With HSE, we obtain for monoclinic ordered Sn3PTe0.5Se1.5 (space group C2/m) a calculated band gap with spin-orbit coupling of 0.00 eV.